Computed values

| formula | space group | method | result |
|---|---|---|---|
| Sc4Cu3Ga16 | #123 | DFT (r2SCAN) | optical absorption per unit volume of a small spherical particle in water between 400 and 700 nm 9.9 μm²/μm³; optical absorption per unit volume of a small spherical particle in water between 700 and 1350 nm 3.4 μm²/μm³ |
| YScPd2Al4 | #38 | DFT (r2SCAN) | ρλ along the worst axis 29.5 ×10⁻¹⁶ Ω m² |